compound, symmetry, theory, alloy formation enthalpy from the Pbca parent compounds CoPSe and CoPTe [meV per atom]
ordered CoPTe0.625Se0.375, "P1, #1", SOGGA, 19.98